Formula	Space group	System	Theory	Result
Al2Mn3Nb	P4/mmm, No. 123	-	rev-vdW-DF2+SOC	average DOS within approximately ±0.2 eV of the Fermi level 0.935 states/eV per atom; maximum absolute site-resolved orbital moment m_orb 0.042 μB
HfPtSe6Ta	P3m1, No. 156	-	LDA	average DOS within approximately ±0.2 eV of the Fermi level 0.293 states/eV per atom
AuGaZr2	I4/mmm, No. 139	-	LDA	average DOS within approximately ±0.2 eV of the Fermi level 0.870 states/eV per atom; mean Fermi velocity ⟨vF⟩ 4.371 10⁵ m/s
Mn7Pd	Im-3m, No. 229	-	v2-sregTM	average DOS within approximately ±0.2 eV of the Fermi level 1.133 states/eV per atom; spin polarization near the Fermi level -66.58 %; maximum atom-resolved spin moment 3.687 μB
AlGeTi4	I422, No. 97	-	r2SCAN	average DOS within approximately ±0.2 eV of the Fermi level 0.728 states/eV per atom
Nb8Tl	Fmmm, No. 69	fixed Nb8Al cell	r2SCAN+D3(BJ)	average DOS within approximately ±0.2 eV of the Fermi level 0.822 states/eV per atom
BaCdIn3	I-4m2, No. 119	+2% [100] uniaxial strain, lateral dimensions fixed	HSE06	average DOS within approximately ±0.2 eV of the Fermi level 0.292 states/eV per atom; strain-induced change in total energy 2.538 meV per atom; uniaxial stress (+ tensile, − compressive) 1.317 GPa
AlMnNiRu	F-43m, No. 216	-	r2SCAN	average DOS within approximately ±0.2 eV of the Fermi level 0.396 states/eV per atom; mean Fermi velocity ⟨vF⟩ 1.971 10⁵ m/s; spin polarization near the Fermi level 76.23 %; maximum atom-resolved spin moment 3.485 μB
LaScSe2	P4/mmm, No. 123	fixed YScSe2 cell	r2SCAN+rVV10	average DOS within approximately ±0.2 eV of the Fermi level 0.590 states/eV per atom; mean Fermi velocity ⟨vF⟩ 6.285 10⁵ m/s
PtTa	R-3m, No. 166	-	rMS-RPBEl	average DOS within approximately ±0.2 eV of the Fermi level 0.695 states/eV per atom; mean Fermi velocity ⟨vF⟩ 5.912 10⁵ m/s; energy relative to the P4/mmm phase 329.2 meV per atom
CuIr2Rh	P4mm, No. 99	-	PBEsol	average DOS within approximately ±0.2 eV of the Fermi level 0.723 states/eV per atom; mean Fermi velocity ⟨vF⟩ 4.847 10⁵ m/s; Hill-averaged shear modulus GH 158.2 GPa; modulus of elasticity (Hill average) 401.2 GPa; C11 559.0 GPa; C12 140.9 GPa
La2Pt2Zn	Immm, No. 71	-	PBEsol	average DOS within approximately ±0.2 eV of the Fermi level 0.705 states/eV per atom; Hill-averaged shear modulus GH 30.84 GPa; modulus of elasticity (Hill average) 84.13 GPa; Poisson's ratio (Hill) 0.364; aggregate compressional wave velocity VP 3.613 km/s; shear sound speed (polycrystalline) 1.670 km/s
HfIr2Sc2	P-3m1, No. 164	-	rev-vdW-DF2	average DOS within approximately ±0.2 eV of the Fermi level 0.586 states/eV per atom
AgPdSn	R-3m	-	HSE06	average DOS within approximately ±0.2 eV of the Fermi level 0.318 states/eV per atom
Co2MnY2	Immm, No. 71	-	TM	average DOS within approximately ±0.2 eV of the Fermi level 1.080 states/eV per atom; spin polarization near the Fermi level -32.88 %; maximum atom-resolved spin moment 2.707 μB
SbY2	P4/nmm, No. 129	-	HSE06	average DOS within approximately ±0.2 eV of the Fermi level 0.634 states/eV per atom; Hill-averaged shear modulus GH 40.34 GPa; modulus of elasticity (Hill average) 100.2 GPa; C11 104.9 GPa; C12 44.09 GPa; C13 33.43 GPa